Relaxed structures from a DFT study of interstitial Na at the threading screw (c-type) dislocation in GaN (P63mc)

They can include metastable forms and reference structures, such as a clean host or a free molecule. Learned potentials proposed many of the starting structures, and made any amorphous part.

The defect in the dipole's cell (Ga336N336Na, net moment 1 μB), relaxed in r2SCAN:
673
Lattice="17.5781 -19.2567 2.5678 20.6375 19.2567 -2.5087 0 0 10.3674" pbc="T T T"
N 16.967 10.53 -1.358
N 15.381 13.297 -1.427
N 20.142 10.547 -1.252
N 23.315 10.562 -1.303
N 24.894 13.334 -1.292
N 18.55 13.306 -1.21
N 21.723 13.322 -1.17
N 20.118 16.083 -0.964
N 23.291 16.095 -0.997
Ga 13.75 8.694 -0.935
Ga 26.514 8.743 -0.874
Ga 15.345 11.45 -0.827
Ga 15.343 5.948 -0.669
Ga 24.921 5.986 -0.66
Ga 16.94 8.7 -0.697
Ga 23.327 8.729 -0.662
Ga 24.92 11.484 -0.729
Ga 20.134 8.715 -0.603
Ga 18.536 11.454 -0.635
Ga 21.729 11.47 -0.603
Ga 16.933 14.202 -0.603
Ga 18.539 5.963 -0.514
Ga 21.73 5.977 -0.508
Ga 20.126 14.21 -0.476
Ga 23.318 14.225 -0.514
N 4.249 3.239 -0.253
Ga 16.95 3.214 -0.331
Ga 20.14 3.226 -0.278
Ga 23.324 3.243 -0.337
Ga 18.516 16.953 -0.266
Ga 21.702 16.964 -0.234
Ga 12.194 0.466 0.016
Ga 15.379 0.471 -0.011
Ga 18.558 0.473 0.003
Ga 21.719 0.483 0.014
Ga 24.842 0.511 -0.005
N 7.494 3.228 0.054
N 32.899 3.352 0.059
N 9.259 0.391 0.23
Ga 2.635 2.286 0.231
Ga 5.828 2.285 0.35
Ga 23.367 -2.273 0.373
Na 30.197 1.079 0.425
Ga 34.47 2.259 0.412
Ga 13.822 -2.276 0.482
N 9.052 5.944 0.492
N 31.247 5.997 0.532
Ga 26.535 -2.285 0.599
N 29.582 3.321 0.727
N 10.619 8.696 0.679
Ga 24.965 -5.041 0.767
N 8.945 -3.138 0.777
N 10.738 3.211 0.8
N 29.653 8.752 0.76
N 7.428 -5.916 0.924
Ga 12.242 -5.011 0.913
Ga 10.631 -2.235 0.938
Ga 9.049 2.384 0.866
Ga 7.395 5.028 0.867
Ga 32.988 5.205 0.9
N 12.221 5.94 0.96
N 28.008 6.029 0.953
N 13.792 8.69 1.021
N 31.367 -3.16 1.084
Ga 31.396 3.121 1.115
Ga 8.986 7.773 1.138
N 26.467 8.759 1.082
N 15.391 11.434 1.126
Ga 10.65 -7.755 1.153
Ga 28.145 -5.023 1.154
N 24.891 11.509 1.226
N 5.811 -3.159 1.314
N 15.37 5.917 1.288
N 24.888 5.966 1.295
N 16.963 8.683 1.256
N 20.136 8.704 1.35
N 23.307 8.726 1.291
N 18.554 11.457 1.317
N 21.723 11.481 1.35
N 16.981 14.213 1.348
Ga 29.739 -7.798 1.419
Ga 9.06 -4.974 1.367
N 13.798 3.136 1.43
N 26.473 3.194 1.367
Ga 10.582 5.021 1.381
Ga 29.63 5.169 1.386
N 18.549 5.932 1.44
N 21.724 5.949 1.446
N 23.306 14.257 1.44
Ga 7.474 -7.758 1.508
N 34.523 -3.174 1.482
Ga 29.73 -2.21 1.497
Ga 12.163 7.782 1.521
N 20.139 14.235 1.477
Ga 31.326 -5.034 1.632
N 16.968 3.165 1.625
N 23.321 3.188 1.621
Ga 28.092 7.859 1.575
Ga 13.757 10.53 1.622
N 7.16 -0.368 1.66
N 28.211 0.38 1.682
N 20.147 3.18 1.678
Ga 26.513 10.59 1.727
N 18.556 16.995 1.686
N 21.714 17.004 1.719
Ga 5.873 -5.024 1.786
N 1.022 -0.408 1.847
N 4.162 -0.388 1.802
N 32.869 -0.34 1.807
Ga 15.345 7.779 1.825
Ga 15.369 13.25 1.806
Ga 7.394 -2.248 1.888
N 36.07 -0.408 1.902
N 15.409 0.397 1.944
Ga 28.055 2.309 1.934
Ga 13.75 5.026 1.858
Ga 26.5 5.074 1.851
Ga 24.92 7.823 1.861
Ga 16.949 10.523 1.873
Ga 23.329 10.566 1.927
Ga 24.924 13.329 1.937
N 29.519 -0.274 2.04
N 12.247 0.29 1.971
N 18.582 0.421 1.958
N 21.762 0.428 1.971
N 24.956 0.421 1.955
Ga 12.227 2.22 2.047
Ga 18.542 7.789 1.988
Ga 21.733 7.806 2.002
Ga 20.139 10.544 1.978
Ga 18.546 13.279 2.018
Ga 32.9 -2.284 2.091
Ga 16.946 5.041 2.09
Ga 23.325 5.064 2.094
Ga 21.732 13.303 2.06
Ga 4.246 -2.277 2.184
N 2.621 2.352 2.186
Ga 20.139 5.052 2.162
Ga 23.321 16.06 2.231
N 15.403 -16.024 2.328
N 18.613 -16.021 2.253
N 17.014 -2.332 2.276
N 20.203 -2.323 2.257
N 23.403 -2.325 2.331
Ga 8.802 0.346 2.306
Ga 15.377 2.29 2.312
Ga 24.916 2.318 2.299
N 5.805 2.38 2.299
Ga 20.129 16.04 2.264
N 13.835 -2.356 2.433
Ga 18.557 2.302 2.394
Ga 21.74 2.31 2.398
N 34.45 2.359 2.374
N 17.019 -13.279 2.512
N 20.218 -13.284 2.511
N 18.615 -5.064 2.482
N 21.808 -5.065 2.525
N 18.617 -10.542 2.608
N 17.021 -7.796 2.632
N 20.215 -7.805 2.613
N 15.42 -5.071 2.586
N 26.63 -2.354 2.571
Ga 2.6 0.461 2.586
Ga 5.715 0.475 2.582
N 23.426 -13.294 2.686
N 13.868 -13.205 2.665
N 15.431 -10.515 2.693
N 21.817 -10.549 2.679
N 23.411 -7.809 2.745
N 25.002 -5.064 2.722
Ga 26.537 -0.45 2.742
Ga 16.999 -0.449 2.697
Ga 20.172 -0.444 2.701
Ga 23.351 -0.438 2.727
Ga 34.495 0.442 2.668
Ga 37.658 0.451 2.662
Ga 31.464 0.608 2.741
Ga 17.024 -16.978 2.806
N 13.818 -7.799 2.804
Ga 13.841 -0.454 2.75
N 8.964 2.271 2.823
N 7.422 5.057 2.82
N 25.015 -10.56 2.906
N 12.212 -10.512 2.933
N 12.232 -5.081 2.865
N 10.677 -2.416 2.897
N 31.265 2.516 2.861
N 32.873 5.114 2.855
N 26.598 -7.814 3.017
Ga 18.612 -3.196 2.975
Ga 21.793 -3.193 3.007
Ga 4.204 3.211 2.974
Ga 15.45 -14.219 3.145
Ga 18.619 -14.221 3.065
Ga 21.797 -14.223 3.145
N 10.61 -7.756 3.11
N 28.195 -5.084 3.11
Ga 15.441 -3.201 3.067
Ga 10.714 -0.53 3.104
N 9.031 7.761 3.095
Ga 17.03 -11.46 3.246
Ga 20.206 -11.466 3.24
Ga 20.206 -5.951 3.178
Ga 17.03 -5.947 3.205
Ga 24.984 -3.184 3.172
Ga 18.618 -8.706 3.258
Ga 21.796 -8.711 3.317
Ga 23.383 -5.952 3.299
N 9.008 -4.982 3.328
Ga 7.377 3.178 3.267
N 10.627 4.968 3.343
N 29.623 5.083 3.335
Ga 23.385 -11.473 3.396
Ga 13.865 -11.398 3.411
Ga 15.444 -8.689 3.351
N 29.785 -7.809 3.376
Ga 13.855 -5.957 3.389
Ga 12.3 -3.23 3.366
N 29.92 -2.487 3.442
Ga 32.984 3.256 3.376
Ga 24.971 -8.722 3.525
N 7.43 -7.741 3.465
N 12.205 7.746 3.479
N 28.062 7.823 3.529
Ga 12.244 -8.676 3.585
Ga 26.551 -5.968 3.581
N 31.417 -5.094 3.583
N 13.793 10.519 3.578
Ga 10.656 -11.416 3.717
Ga 10.654 -5.917 3.734
N 5.842 -4.973 3.743
Ga 28.187 -3.256 3.664
Ga 8.98 5.92 3.717
N 26.484 10.58 3.681
Ga 28.151 -8.722 3.849
N 7.426 -2.166 3.846
N 13.796 4.983 3.815
N 26.461 5.049 3.805
Ga 31.295 5.982 3.754
N 15.378 7.758 3.78
N 24.895 7.808 3.816
N 16.97 10.526 3.826
N 15.385 13.286 3.757
Ga 9.062 -8.669 3.918
N 27.964 2.27 3.861
N 18.555 7.775 3.941
Ga 10.573 8.691 3.907
N 20.145 10.544 3.93
N 23.314 10.564 3.881
N 24.894 13.336 3.892
Ga 29.753 -5.977 3.997
Ga 9.078 -3.155 3.982
N 33.006 -2.275 4.033
N 12.241 2.177 3.992
Ga 10.563 3.136 3.993
Ga 29.609 3.263 3.988
N 16.967 5.01 4.044
N 23.304 5.04 4.047
N 21.727 7.792 3.954
Ga 29.7 8.743 3.99
N 18.559 13.296 3.97
N 21.725 13.321 4.014
N 4.253 -2.229 4.139
Ga 29.727 -0.693 4.072
N 20.139 5.026 4.115
Ga 7.475 -5.916 4.152
N 24.87 2.284 4.249
Ga 12.153 5.928 4.187
Ga 28.087 6.007 4.204
Ga 13.75 8.692 4.249
N 20.123 16.079 4.219
N 23.293 16.096 4.187
Ga 31.404 -3.309 4.336
N 15.381 2.248 4.265
N 18.556 2.266 4.348
Ga 26.51 8.748 4.314
N 21.723 2.275 4.352
Ga 15.347 11.443 4.359
Ga 5.894 -3.169 4.539
N 2.645 0.503 4.538
N 5.847 0.536 4.513
Ga 15.343 5.947 4.515
Ga 24.913 5.994 4.527
Ga 16.941 8.697 4.487
Ga 23.325 8.731 4.523
Ga 18.539 11.448 4.548
Ga 24.919 11.486 4.456
N 31.324 0.373 4.63
N 34.514 0.494 4.617
N 37.678 0.494 4.615
Ga 26.49 3.259 4.614
Ga 20.134 8.713 4.581
Ga 21.73 11.469 4.581
Ga 16.944 14.187 4.577
Ga 34.534 -3.244 4.701
N 13.773 -0.504 4.706
N 16.972 -0.487 4.651
N 20.15 -0.482 4.654
N 23.3 -0.483 4.678
N 26.377 -0.497 4.693
Ga 13.741 3.2 4.653
Ga 18.538 5.962 4.67
Ga 21.728 5.978 4.676
Ga 20.128 14.207 4.708
Ga 23.319 14.225 4.669
N 17.012 -16.915 4.763
N 18.594 -3.223 4.93
Ga 7.504 -0.4 4.9
Ga 27.993 0.486 4.913
N 4.249 3.239 4.931
Ga 16.949 3.214 4.853
Ga 20.137 3.226 4.907
Ga 23.314 3.244 4.852
Ga 18.52 16.946 4.918
Ga 21.704 16.964 4.949
N 18.608 -14.174 5.019
N 15.389 -3.225 5.023
N 21.794 -3.227 4.963
Ga 32.93 -0.535 5.033
Ga 4.257 -0.448 5.036
N 15.413 -14.171 5.1
N 21.802 -14.169 5.098
N 20.206 -5.964 5.131
N 24.994 -3.236 5.129
Ga 1.059 -0.462 5.076
Ga 36.093 -0.479 5.132
N 10.461 -0.401 5.084
N 17.01 -11.435 5.199
N 20.208 -11.439 5.192
N 18.609 -8.699 5.21
N 17.004 -5.958 5.159
Ga 12.194 0.466 5.2
Ga 15.38 0.471 5.173
Ga 18.561 0.473 5.187
Ga 21.726 0.482 5.197
Ga 24.864 0.508 5.173
N 7.494 3.227 5.237
N 23.408 -11.455 5.349
N 15.409 -8.687 5.304
N 21.81 -8.71 5.27
N 13.795 -5.95 5.345
N 23.407 -5.975 5.254
N 12.164 -3.197 5.329
N 32.854 3.242 5.293
N 13.816 -11.414 5.364
N 9.26 0.391 5.414
Ga 2.636 2.286 5.415
Ga 15.439 -16.055 5.549
Ga 18.609 -16.05 5.482
N 12.201 -8.682 5.541
N 25.008 -8.731 5.48
N 26.603 -5.982 5.538
Ga 17.004 -2.278 5.506
Ga 20.188 -2.278 5.485
Ga 5.828 2.285 5.534
N 28.218 -3.218 5.614
Ga 23.369 -2.271 5.557
Ga 34.494 2.248 5.613
Ga 17.026 -13.294 5.743
Ga 20.199 -13.296 5.741
N 10.612 -11.437 5.67
N 10.589 -5.922 5.693
Ga 18.61 -5.029 5.713
Ga 13.822 -2.276 5.665
N 9.051 5.942 5.676
N 31.243 5.982 5.706
Ga 18.614 -10.539 5.84
N 28.197 -8.737 5.806
Ga 20.205 -7.786 5.844
Ga 15.426 -5.027 5.817
Ga 21.792 -5.033 5.754
Ga 26.545 -2.274 5.766
Ga 13.87 -13.26 5.924
Ga 23.378 -13.307 5.913
Ga 15.441 -10.523 5.93
Ga 21.794 -10.547 5.909
N 9.02 -8.682 5.873
Ga 17.025 -7.778 5.865
Ga 24.968 -5.038 5.949
Ga 31.284 2.275 5.926
N 29.603 3.222 5.92
N 10.618 8.69 5.863
N 29.659 8.742 5.945
Ga 13.837 -7.773 6.036
Ga 23.386 -7.796 5.974
N 29.793 -5.967 5.955
N 8.945 -3.137 5.961
Ga 9.049 2.383 6.05
N 10.738 3.21 5.983
Ga 7.393 5.027 6.05
Ga 24.976 -10.565 6.133
N 7.428 -5.914 6.108
Ga 12.242 -5.01 6.097
Ga 10.631 -2.235 6.122
Ga 32.894 5.056 6.093
N 12.221 5.937 6.143
Ga 12.246 -10.518 6.163
Ga 26.56 -7.805 6.244
N 28.063 5.976 6.154
N 13.792 8.686 6.205
Ga 10.65 -7.752 6.339
Ga 28.136 -5.044 6.336
N 31.397 -3.185 6.262
Ga 8.984 7.769 6.322
N 26.483 8.74 6.268
N 15.393 11.423 6.311
N 16.965 8.678 6.441
N 24.898 11.501 6.41
N 5.812 -3.158 6.498
Ga 29.715 5.05 6.55
N 15.371 5.915 6.472
N 24.906 5.953 6.482
N 20.142 8.697 6.534
N 23.315 8.72 6.476
N 18.562 11.443 6.501
N 21.728 11.477 6.534
N 16.999 14.176 6.528
Ga 29.74 -7.802 6.603
Ga 9.061 -4.973 6.551
Ga 29.701 -2.294 6.623
N 13.798 3.134 6.614
N 26.505 3.163 6.569
Ga 10.582 5.019 6.565
N 18.551 5.929 6.624
N 21.731 5.944 6.63
N 23.309 14.255 6.623
Ga 7.474 -7.756 6.693
N 34.545 -3.201 6.652
Ga 12.163 7.779 6.705
N 20.143 14.23 6.661
Ga 31.331 -5.047 6.828
N 7.16 -0.367 6.844
N 16.969 3.164 6.809
N 23.33 3.181 6.808
Ga 28.111 7.821 6.754
Ga 13.757 10.525 6.806
N 28.202 0.338 6.871
N 20.15 3.178 6.862
Ga 26.52 10.577 6.909
N 18.556 16.985 6.872
N 21.716 17.003 6.903
Ga 5.873 -5.023 6.97
N 1.026 -0.409 7.031
N 4.163 -0.388 6.986
N 32.946 -0.424 6.964
Ga 13.75 5.024 7.042
Ga 26.528 5.052 7.029
Ga 15.346 7.777 7.009
Ga 24.929 7.812 7.045
Ga 15.372 13.242 6.987
Ga 7.395 -2.248 7.072
N 36.079 -0.415 7.092
N 15.409 0.396 7.128
N 18.581 0.42 7.142
N 24.95 0.409 7.134
Ga 28.139 2.273 7.08
Ga 16.952 10.517 7.056
Ga 23.334 10.56 7.111
Ga 24.927 13.324 7.12
N 29.48 -0.355 7.156
N 12.247 0.29 7.155
N 21.761 0.425 7.154
Ga 12.227 2.219 7.231
Ga 18.544 7.786 7.172
Ga 21.739 7.801 7.186
Ga 20.145 10.536 7.162
Ga 18.557 13.261 7.203
Ga 21.736 13.3 7.243
Ga 32.93 -2.331 7.284
Ga 16.948 5.04 7.274
Ga 20.143 5.05 7.346
Ga 23.335 5.058 7.278
N 18.615 -16.02 7.437
Ga 4.247 -2.277 7.368
N 20.2 -2.325 7.441
N 2.622 2.352 7.37
Ga 20.133 16.037 7.447
Ga 23.322 16.059 7.414
N 15.407 -16.023 7.507
N 17.012 -2.333 7.46
N 23.395 -2.329 7.516
Ga 8.803 0.346 7.49
Ga 15.377 2.289 7.496
Ga 24.932 2.307 7.479
N 5.805 2.381 7.483
N 13.834 -2.357 7.617
Ga 18.559 2.301 7.578
Ga 21.744 2.308 7.582
N 34.458 2.337 7.569
N 17.008 -13.283 7.697
N 20.214 -13.285 7.694
N 18.611 -5.067 7.666
N 21.803 -5.068 7.709
N 26.615 -2.381 7.743
Ga 31.363 0.411 7.732
N 18.611 -10.545 7.792
N 17.014 -7.803 7.817
N 20.211 -7.808 7.797
N 15.418 -5.073 7.77
Ga 37.659 0.449 7.845
Ga 2.601 0.462 7.77
Ga 5.715 0.475 7.766
N 13.809 -13.267 7.873
N 23.424 -13.297 7.869
N 21.814 -10.552 7.863
N 15.414 -10.536 7.881
N 23.406 -7.814 7.928
N 24.992 -5.075 7.904
Ga 13.841 -0.455 7.934
Ga 26.525 -0.474 7.897
Ga 16.999 -0.45 7.881
Ga 20.171 -0.445 7.884
Ga 23.347 -0.441 7.911
Ga 34.486 0.422 7.857
N 31.254 2.345 7.94
Ga 17.027 -16.976 7.991
N 13.815 -7.804 7.988
N 12.231 -5.083 8.049
N 8.964 2.271 8.007
N 7.422 5.058 8.003
N 32.86 5.087 8.041
N 25.011 -10.569 8.088
N 12.206 -10.521 8.117
N 10.677 -2.417 8.081
Ga 18.614 -14.221 8.248
N 26.587 -7.836 8.199
Ga 18.609 -3.198 8.159
Ga 21.788 -3.196 8.191
Ga 4.204 3.211 8.158
Ga 15.433 -14.223 8.331
Ga 21.794 -14.224 8.329
N 10.61 -7.76 8.295
N 28.162 -5.143 8.29
Ga 15.44 -3.203 8.251
Ga 10.714 -0.531 8.288
N 9.03 7.761 8.279
Ga 17.023 -11.464 8.43
Ga 20.203 -11.467 8.424
Ga 18.614 -8.709 8.442
Ga 17.027 -5.952 8.389
Ga 20.202 -5.953 8.362
Ga 24.972 -3.194 8.353
Ga 32.88 3.193 8.445
Ga 15.436 -8.703 8.535
Ga 21.791 -8.714 8.501
Ga 23.375 -5.958 8.482
N 9.009 -4.984 8.512
Ga 12.3 -3.232 8.55
N 29.845 -2.666 8.528
Ga 7.377 3.178 8.45
N 10.627 4.968 8.526
N 29.646 5.055 8.509
Ga 23.381 -11.478 8.58
Ga 13.84 -11.442 8.592
N 29.783 -7.822 8.559
N 7.433 -7.746 8.649
Ga 13.853 -5.961 8.573
Ga 24.963 -8.734 8.709
N 12.205 7.747 8.663
N 28.068 7.813 8.709
Ga 12.242 -8.686 8.769
Ga 26.527 -5.998 8.769
N 31.416 -5.118 8.776
Ga 28.124 -3.325 8.848
N 13.791 10.522 8.762
Ga 10.656 -11.444 8.897
Ga 10.654 -5.921 8.918
N 5.843 -4.975 8.927
Ga 8.98 5.921 8.901
Ga 31.302 5.968 8.926
N 26.486 10.575 8.864
Ga 28.147 -8.729 9.032
N 7.427 -2.167 9.03
N 13.796 4.984 8.999
N 26.47 5.033 8.984
N 15.378 7.76 8.964
N 24.899 7.801 8.999
Ga 9.063 -8.679 9.101
Ga 29.61 -0.891 9.109
N 28.023 2.235 9.054
Ga 29.699 3.227 9.099
N 18.554 7.777 9.125
N 21.728 7.792 9.138
Ga 10.573 8.692 9.091
Ga 29.746 -5.989 9.178
Ga 9.078 -3.157 9.165
N 33.039 -2.384 9.217
N 12.241 2.177 9.175
Ga 10.563 3.136 9.176
N 16.967 5.011 9.228
N 23.308 5.038 9.23
Ga 29.702 8.738 9.169
Ga 7.476 -5.92 9.335
N 4.254 -2.23 9.323
N 20.14 5.027 9.298
N 15.382 2.248 9.449
N 24.883 2.278 9.431
Ga 12.154 5.928 9.371
Ga 28.097 5.991 9.361
Ga 31.377 -3.311 9.505
N 31.291 -0.138 9.491
N 18.557 2.266 9.532
N 21.728 2.276 9.535
Ga 5.894 -3.171 9.723
N 2.641 0.502 9.722
N 5.845 0.536 9.698
N 16.971 -0.488 9.835
N 20.145 -0.483 9.837
N 34.471 0.476 9.816
N 37.666 0.491 9.8
Ga 13.741 3.2 9.837
Ga 26.524 3.239 9.774
N 17.011 -16.916 9.948
Ga 34.555 -3.29 9.89
N 13.773 -0.504 9.89
N 23.287 -0.485 9.862
N 26.315 -0.538 9.868
N 18.593 -3.224 10.114
N 21.792 -3.229 10.147
Ga 7.503 -0.401 10.083
Ga 27.92 0.391 10.05
N 18.608 -14.174 10.202
N 15.389 -3.225 10.207
Ga 32.903 -0.602 10.176
Ga 4.255 -0.448 10.22
N 15.415 -14.179 10.285
N 21.802 -14.168 10.282
N 17.004 -5.959 10.342
N 20.205 -5.965 10.315
N 24.99 -3.245 10.314
Ga 1.053 -0.463 10.259
Ga 36.077 -0.484 10.31
N 10.461 -0.402 10.268
N 17.009 -11.437 10.383
N 20.208 -11.439 10.376
N 18.608 -8.701 10.394
N 23.405 -5.978 10.438
N 23.408 -11.455 10.534
N 13.812 -11.422 10.544
N 15.407 -8.69 10.487
N 21.809 -8.711 10.454
N 13.795 -5.951 10.529
N 12.164 -3.198 10.513
Ga 15.43 -16.061 10.737
Ga 18.607 -16.05 10.665
N 12.201 -8.686 10.725
N 25.009 -8.729 10.666
N 26.605 -5.977 10.728
Ga 17.003 -2.279 10.689
Ga 20.187 -2.278 10.669
N 28.229 -3.191 10.816
Ga 17.025 -13.296 10.925
Ga 20.199 -13.296 10.924
N 10.614 -11.446 10.855
N 10.589 -5.923 10.877
Ga 18.609 -5.03 10.896
Ga 21.791 -5.034 10.939
Ga 18.613 -10.54 11.023
N 28.196 -8.736 10.989
Ga 17.023 -7.78 11.047
Ga 20.204 -7.787 11.027
Ga 15.426 -5.028 11.001
Ga 13.856 -13.279 11.075
Ga 23.378 -13.306 11.097
Ga 15.436 -10.528 11.107
Ga 21.794 -10.547 11.093
N 9.02 -8.686 11.057
N 29.789 -5.964 11.137
Ga 13.837 -7.775 11.219
Ga 23.385 -7.797 11.158
Ga 24.977 -10.563 11.318
Ga 12.247 -10.524 11.342
Ga 26.563 -7.8 11.43
